Computed values

1. La3AgSnS7 [P63, No. 173], Cl_S defect (site 2 of 3), 1 in every 14 substituted: v2-sregTM net spin moment of the cell 1.002 μB, largest spin moment on one atom 0.269 μB
2. Ag2CdSiSe4 [I-42m, No. 121], Cu_Cd defect, 1 in every 4 substituted: BEEF-vdW (remark: doubtful: the moment doesn't fit the electron count, so bands are partly filled on this k-mesh) net spin moment of the cell 0.694 μB, largest spin moment on one atom 0.142 μB
3. gallium monophosphide, Pt_Ga defect, 1 in every 27 substituted: r²SCAN (remark: doubtful: the moment doesn't fit the electron count, so bands are partly filled on this k-mesh) net spin moment of the cell 1.25 μB, largest spin moment on one atom 0.283 μB
4. GaAlS3 [P1, No. 1], V_Al^{×} defect (4-fold site), 30 atoms per supercell: DFT-LDA net spin moment of the cell 1 μB, largest spin moment on one atom 0.515 μB
5. In2GaAlO6 [P1, No. 1], V_In^{×} defect (4-fold site), 30 atoms per supercell: GGA-PBEsol net spin moment of the cell 3 μB, largest spin moment on one atom 0.606 μB
6. Ca4Au3Sb [I4/mmm], Ni substituting for Au (14-fold site), 1 in 12: r²SCAN (remark: doubtful) net spin moment of the cell 0.622 μB
7. Ba3Ga3Si2TaO14 [P321], Ge substituting for Ga, 1 in 6: r²SCAN net spin moment of the cell 1 μB, largest spin moment on one atom 0.177 μB
8. CsFeMo2O8 [P-3, No. 147], Cu_i^{×} defect, 36 atoms per supercell: GGA-PBEsol (remark: not the ground state) net spin moment of the cell 14 μB, largest spin moment on one atom 3.732 μB